Computed values

Within HSE, Hf-site Y paired with a Cu interstitial in monoclinic hafnium dioxide (P2_1/c, No. 14) is found to have a pairing energy (positive if bound) for Y_Hf^- + Cu_i^3+ -> (Y_Hf-Cu_i)^2+ of 0.90 eV, a pairing energy (positive if bound) for Y_Hf^- + Cu_i^2+ -> (Y_Hf-Cu_i)^+ of 0.62 eV, a pairing energy (positive if bound) for Y_Hf^- + Cu_i^+ -> (Y_Hf-Cu_i)^0 of 0.34 eV and a pairing energy (positive if bound) for Y_Hf^- + Cu_i^- -> (Y_Hf-Cu_i)^2- of 0.00 eV.